DFT results

According to MACE-MPA-0 (machine-learned potential), Hf2CoCu3Al2 (P3m1) (-1.6% uniaxial strain along [11-20]) has an energy relative to the unstrained cell of 2.164 meV/atom and a uniaxial stress, positive in tension of -2.844 GPa.
At the LDA level, HgBa₂As₂ (#36) (-2.4% (001) biaxial strain) shows a calculated band gap of 0.0 eV.